Simulation summary

- monolayer SnTe (SnS type), at +2% biaxial strain, relaxed from a polar start: r²SCAN+rVV10 (remark: not checked against measurements) armchair lattice parameter a_ac 4.697 Å, zigzag lattice parameter a_zz 4.591 Å, vertical centre-to-centre distance between the highest and lowest atoms 2.97 Å, armchair-axis polar displacement δ of the metal atoms 0.315 Å, 2D in-plane polarization P_in 267 pC/m, effective charge per metal atom averaged over the polar displacement 5.7 e